{"compound": "chalcostibite copper antimony disulfide", "system": "-1.2% strain applied along the [010] axis", "method": "PBEsol", "harmonic mean of the directional hole effective masses [mₑ]": 2.461, "energy relative to the unstrained structure [meV atom⁻¹]": 0.823, "uniaxial stress (tension positive) [GPa]": -1.031}
{"compound": "C12H8AgN5O3", "space_group": "C2, No. 5", "system": "4 GPa", "method": "LDA", "harmonic mean of the directional hole effective masses [mₑ]": 3.247}
{"compound": "Rb2Cu2TiS4", "space_group": "P4_2/mcm, No. 132", "system": "(001) in-plane biaxial strain of -0.5%", "method": "r²SCAN", "harmonic mean of the directional hole effective masses [mₑ]": 0.875, "energy relative to the unstrained structure [meV atom⁻¹]": 0.386, "average in-plane normal stress (+ tensile, − compressive) [GPa]": -0.431}
{"compound": "Cd4SnSiO8", "space_group": "P2/m, No. 10", "system": "3 GPa", "method": "LAK", "harmonic mean of the directional hole effective masses [mₑ]": 5.764}
{"compound": "PbBiAsO5", "space_group": "P-1, No. 2", "method": "AM05", "remark": "doubtful", "harmonic mean of the directional hole effective masses [mₑ]": 1.534}
{"compound": "C6H8N8O8", "space_group": "C2/m, No. 12", "system": "4.5 GPa", "method": "LDA", "harmonic mean of the directional hole effective masses [mₑ]": 1.050}
{"compound": "InAl7As7P", "space_group": "Cm, No. 8", "system": "6 GPa", "method": "PBEsol", "harmonic mean of the directional hole effective masses [mₑ]": 0.285}
{"compound": "C6H18BGaO", "space_group": "P2_1/c, No. 14", "method": "optB88-vdW", "remark": "doubtful: the cell isn't fully relaxed", "harmonic mean of the directional hole effective masses [mₑ]": 4.217}